Computed values

1. interstitial H in amorphous In-Si-Zn oxide (In:Si:Zn = 3:1:2), Fermi level at the conduction band minimum, against ½H2: HISS (remark: a learned potential made the glass; not checked against measurements; some of its traps are shallow in r2SCAN, and may ionise in a larger cell) standard deviation of the formation energy over sites, charge state -1 0.46 eV
2. one H substituting for O in amorphous In-W-Zn oxide (In:W:Zn = 3:1:2), E_F at the CBM, chemical potentials referenced to ½O2 and ½H2: HISS (remark: a learned potential made the glass; not checked against measurements; single trapped electrons weren't searched, and may be lower in hybrids; at some sites another trap is over 1 eV lower) standard deviation of the formation energy over sites, charge state -1 0.78 eV
3. F_i in a-Ga-Zn-O (Ga:Zn = 1:1), Fermi level at the conduction band edge, relative to ½F2: HSE06 (remark: a learned potential made the glass; not checked against measurements) standard deviation of the formation energy over sites, charge state -1 0.31 eV
4. interstitial H in amorphous Sn-Zn oxide (Sn:Zn = 1:2), Fermi level at the conduction band minimum, against ½H2: HISS (remark: a learned potential made the glass; not checked against measurements; some of its traps are shallow in r2SCAN, and may ionise in a larger cell) standard deviation of the formation energy over sites, charge state -1 0.46 eV, intersite standard deviation of the energy of formation at charge -1 (hydride centres only at charge -1) 0.40 eV